Computed values

compound, symmetry, case, functional, result
(001) BaIr4In6 surface, "I-42m, no. 121", slab thickness = 9.9 Å, r²SCAN, mean nearest-neighbor separation 2.685 Å; film thickness measured between the outermost atomic centers 8.864 Å; shortest nearest-neighbor distance 2.575 Å
Zr5N5O2, "C2/m, no. 12", "neutral zirconium vacancy defect (next to 5 N and 2 O), 36-atom supercell, referenced to the pure elements", MACE-MPA-0 (machine-learned potential), defect formation energy 6.03 eV